## amorphous InGaZnO_x (In/Ga/Zn molar ratio 3/2/1), O atom (neighbours Ga at 1.82 Å (which has 4 O), In at 2.13 Å (6 O), In at 2.19 Å (6 O); 3.36 Å from the defect) at an O vacancy (charge +2; the missing O was bonded to 1 In and 2 Ga; nearest metals In at 2.3 Å, Ga at 2.3 Å, Ga at 2.4 Å, In at 2.9 Å and In at 3.4 Å), 1 eV broadening applied, energy calibrant: measured ZnO peak
r2SCAN with a full core hole results
remark: not checked against measurements; a learned potential made the glass; includes a lasting rearrangement of the glass
oxygen K-edge photoabsorption cross section at peak 1 of 5: 0.99 Mb
O K-edge XAS intensity at the top of peak 2 of 5 (as a cross section): 0.97 Mb
maximum cross-section of the 3rd of 5 peaks in the O K-edge absorption spectrum: 0.79 Mb
O K-edge absorption cross section at the 4th of 5 peaks: 0.41 Mb
O K-edge absorption cross section at the 5th of 5 peaks: 0.36 Mb

## TS geometry for migration of atomic oxygen into the TiSi(210) surface terminated by both Si and Ti, axes b < c < a, the most weakly bound atom of an adsorbed layer of 10.3 O atoms/nm² (10 per cell), with the others left on the surface, between its most stable site up to 2.15 Å deep and that 2.15 to 4.3 Å deep
rev-vdW-DF2 results
O vibrational frequency (lower of two transverse modes, frozen lattice): 568 1/cm
larger of the two oxygen normal-mode frequencies transverse to the reaction path with the host immobilized: 711 1/cm

## disilicon dinitride oxide (Cmc21), Ag interstitial, ground-state configuration along the migration path
r2SCAN results
remark: not checked against measurements
lowest principal elastic dipole moment at charge +1 and E_F = E_v (positive sign: defect expands the lattice): -0.1 eV
intermediate principal component of the defect elastic dipole in charge state +1, Fermi energy at the valence-band maximum, positive for a defect that expands the host: 0.6 eV
P_1 in the +1 charge state for E_F = E_v (elastic dipole principal values ordered P_1 ≥ P_2 ≥ P_3, positive for dilatation of the crystal): 2.3 eV

## α-quartz SiO2 (0001), 9.7 F/nm², etch step (*O)SiF3 + F(g) → *O• + SiF4(g) (F• breaking the last Si-O back bond, from the Si side; once the site has reacted with 1 HF), 1.44 nm^2 surface supercell
HSE06-D3(BJ)//r2SCAN+rVV10 with a ωB97M-V cluster correction results
remark: not checked against measurements
energy of adsorption before the reaction step (negative if bound): -0.02 eV
ΔE_rxn (separated reactants → separated products): -0.49 eV
ΔE from separated reactants to adsorbed products, prior to desorption: -0.90 eV
product desorption energy: 0.40 eV

## an O vacancy with added N near the interface of amorphous HfO2 on amorphous SiO2, 2.7 Å into the amorphous HfO2 from interface 1
HSE06 results
remark: one site in one model; not checked against measurements
E_bind of N (isolated-atom reference, positive = stable against loss of the atom), same charge +1 with and without the atom: 4.04 eV
E_bind of N (isolated-atom reference, positive = stable against loss of the atom), same charge 0 with and without the atom: 6.17 eV
detachment energy of nitrogen as a free atom when the Fermi level lies at the conduction band edge of amorphous HfO2: 9.49 eV

## gas-phase reaction Al(SiH3)3 → Al(SiH3)2 + SiH3
a collision-limit estimate on ωB97M(2)//PBE0-D3(BJ) results
remark: not checked against measurements
log₁₀ of the upper-bound high-pressure-limit rate coefficient in s⁻¹ at 200 °C: -12.8
log₁₀ of the upper-bound high-pressure-limit rate coefficient in s⁻¹ at 300 °C: -7.4
log₁₀ of the upper-bound high-pressure-limit rate coefficient in s⁻¹ at 400 °C: -3.6

## NH3* → NH2* + H* on Al/Cu-terminated θ-CuAl2(101)
optB88-vdW//rev-vdW-DF2 results
remark: the same calculation in rev-vdW-DF2 missed its lab check
energy barrier for the surface reaction from the adsorbed initial state: 0.94 eV
saddle-point energy with respect to the gaseous reactant: 0.10 eV

## cubic indium sesquioxide, B substitutional on O, q = +5, B relaxed into a vacancy–B_i-like complex, phonon–electron scattering omitted, n_def = 1 × 10^20 cm^-3
r2SCAN + T-matrix and Boltzmann transport results
remark: this method missed its lab check on dopants that give free carriers; the defect's scattering is probably a little low
lattice thermal conductivity κ_L at 300 K including only the force-constant perturbation of the defect: 8.59 W/m·K

## amorphous Si3N4 with areal densities of 4.3 × 10¹⁴ NH2/cm² and 4.3 × 10¹⁴ NH/cm², C atom (in a molecule with no bond to the surface; bonded to 3 H and C) of intact adsorbed acetic acid, adsorbed at a surface density of 0.86 × 10¹⁴ per cm²
HSE06 ΔSCF on r2SCAN+rVV10 geometries results
remark: not checked against measurements; one small patch, and a learned potential made the glass; the surface is metastable, as it has a lower form
C 1s binding energy shift relative to C bonded to 3 H and C in gas-phase AcOH: -2.12 eV

## amorphous HfO2 and amorphous SiO2 between TiN(001) electrodes with 1.7 more O per nm², Si atom (bonded to 3 O at 1.66 to 1.69 Å and 1 Ti at 2.87 Å; 1.1 Å from the defect's centre; 3.0 Å into the amorphous SiO2 from the electrode's outer plane) at an O vacancy (2.0 Å into the amorphous SiO2 from the electrode's outer plane) in a stack
LAK ΔSCF on r2SCAN geometries results
remark: atoms' shifts narrowly missed their lab check; one small model of the interface; the stack has a lower, rebuilt form; the frozen core made Si's shifts 12% too large in test molecules
Si 2p chemical shift relative to the same atom in the absence of the defect: -1.77 eV

## the reaction CH3CH* → CH3* + CH* on Si/Ti-terminated C54-TiSi2(131) (axes a < b < c)
RPBE//rev-vdW-DF2 results
remark: not checked against measurements
energy of reaction with all species adsorbed separately: 0.15 eV

## silicon carbide (P63mc), substitutional O on the C site at the C-core vacancy-type Frank partial, 4H polytype, b = 1/4[0001], ξ along ⟨11-20⟩, faulted (0001) plane, lowest-energy core among those searched, 12.3 Å line length per defect
r2SCAN results
distance between oxygen and its closest atom in the bulk, charge +2: 2.00 Å
Löwdin charge of O in the bulk, charge state +2: -0.68 e

## amorphous In-Ga-Zn oxide (In:Ga:Zn = 5:1:6), O atom (neighbours Ga at 1.89 Å (which has 4 O), Zn at 1.96 Å (4 O), In at 2.24 Å (5 O), Zn at 2.27 Å (5 O)), defect-free, quenched sample 6, 1 eV broadening, energy scale calibrated to ZnO's measured peak
r2SCAN with half a core hole results
remark: such values missed their lab check; a learned potential made the glass
O K-edge absorption onset at a cross section of 0.25 Mb: 532.21 eV
O K-edge XAS centroid (528–548 eV): 538.61 eV
energy position of peak 1 of 3 in the O K-edge X-ray absorption near-edge structure: 535.0 eV
position of the 2nd of 3 oxygen K-edge absorption peaks: 539.3 eV
oxygen K-edge NEXAFS peak position (3rd peak out of 3): 546.8 eV

## polar orthorhombic (Pca21) ZrO2 with La on 3.12% of the cation sites and V on 3.12% of the cation sites, stress-free, one quasi-random Zr30LaVO64 cell, single domain, axis 1 the long one and 3 along the polarization as counted from fluorite
LDA results
remark: not checked against measurements
piezoelectric coefficient e33: -2.20 C/m²
piezoelectric coefficient e31: -2.06 C/m²
piezoelectric coefficient e32: -2.07 C/m²
piezoelectric coefficient e15: -0.26 C/m²
piezoelectric coefficient e24: 0.81 C/m²

## w-aluminum nitride, Ag substitutional on Al, μ_tot(q = -1) = 1 μB, μ_tot(q = -2) = 0 μB
DD-r2SCAN results
(-/2-) double acceptor level above the valence band: 2.92 eV
(-/2-) double acceptor level below the conduction band: 3.73 eV

## amorphous phase of Ta2O5, one Kr atom, at one cell's bottleneck, in a ring of 6 Ta and 6 O atoms, centred 1.66 Å from the nearest atom of the undisturbed glass, closest contact Kr to O 2.50 Å
r2SCAN+rVV10 results
remark: a learned potential made the glass; bonds of the glass change; one of the path's saddles is unconfirmed, so the barrier may be too low
distance covered in the barrier-crossing hop: 4.0 Å
largest net atomic displacement in the glass network on barrier crossing: 0.9 Å
hopping barrier for that one jump from its shallower minimum, using coarser settings: 1.09 eV
single-jump E_a from the more stable side (coarser settings): 2.54 eV

## (111) face of TiN with a full O adlayer, one-third H-capped, occupying the positions of the missing next N layer, C atom (in C2H6In; bonded to 3 H and In; one of 2 alike) of the adsorbed product of the step O-H* + InMe3 → O-InMe2* + CH4, adsorbed at a surface density of 1.08 × 10¹⁴ per cm²
r2SCAN+rVV10 results
remark: an idealized termination; the product may have lower forms
length of the C–H bond: 1.09 Å
length of the C–In bond: 2.15 Å
height h above the top non-H atom of the adsorbate-free slab: 2.7 Å

## reaction 54/5 CuAl(s) + Al(CH3CH(CH2)CH3)3(g) → 6/5 Cu9Al4(s) + 7/4 Al4C3(s) + 27/4 CH4(g)
RPBE//rev-vdW-DF2 results
remark: this method missed its lab check, putting depositions too far uphill
reaction energy from total electronic energies: -2.60 eV
Gibbs reaction energy at 200 °C, all gases at 1 bar each: -6.53 eV
Gibbs reaction energy at 300 °C, all gases at 1 bar each: -7.22 eV
Gibbs reaction energy at 400 °C, all gases at 1 bar each: -7.91 eV

## the aqueous oxidation of the Ge-H bond of Ge(GeH3)3-H (a cluster model of germanium) by H2O2 with HCl, 3 further explicit waters, etchant at 1 mol/L, its parts already together, one-step oxidation
B3LYP-D4/C-PCM results
remark: this method missed its lab check; ωB97M-V's barriers for Ge and SiGe are far above those from measured etch rates
Gibbs energy change at 25 °C on going from the structure at the foot of the ωB97M-V barrier to the one at its top: 96.7 kJ/mol

## clean GaAs (110) facet, reaction Zn (adatom) + Ga (top layer) → Zn (top layer) + Ga (adatom) (incorporation of an adatom), periodic surface cell, 1.35 nm²
HSE06-D3(BJ)//r2SCAN+rVV10 results
remark: not checked against measurements
incorporation energy (negative if favorable): -0.24 eV

## fluorinated (-111) surface of monoclinic ZrO2 with 18.0 F atoms per nm², top Zr atom (originally bonded to 6 F; already out on the surface, 6.4 Å from its lattice site) carrying 1 acnac (the surface has 1 F fewer; acnac = 4-iminopent-2-en-2-olate), reconstructed surface, 1.33 nm² cell
r2SCAN+rVV10 results
remark: includes a rearrangement of the surface; the surface has many rebuilt forms, and lower ones may exist; the surface is metastable, as it has a lower form
Zr Bader charge: 2.76 e
net Bader charge of all ligands: -0.44 e
outward shift of the Zr atom: -0.36 Å
shortest zirconium–surface bond length: 2.13 Å
number of remaining Zr–surface bonds: 4

## α-quartz germanium oxide (P3121), complex of a N substitutional on O and an Y substitutional on Ge, charge +1, spin 1/2, about C1 symmetry, nucleus: Y with 5 O at 2.05 to 2.81 Å and 1 N at 2.37 Å, part of the defect, 2.37 Å from the atom with the most spin
PBEsol on HSE06 geometries results
remark: a lower, rearranged state exists
∫(ρ↑ − ρ↓) dV over the atom's Voronoi cell: 0.008 electrons

## ditantalum nitride (P-31m), vacancy-mediated Os diffusion, substituting for Ta, as a complex with a vacant Ta site
r2SCAN results
remark: this method missed its lab check
activation energy of diffusion at a fixed vacancy concentration: 2.77 eV

## MFM capacitor at V = 0 (film: Pca21 Hf0.5Zr0.5O2 (111), both electrodes: Ru (0001)), 6 cation planes thick, ordered alloy, hcp Ru strained to fit the film, single domain, polarization counted from cubic fluorite, with Ga in place of all the outermost cations and 1/2 O removed for each outermost cation at its top interface, polarized toward the top interface
PBEsol on r2SCAN+rVV10 geometries results
remark: not checked against measurements; an interface reacted
Φ_n(top interface) − Φ_n(stoichiometric top interface): 0.63 eV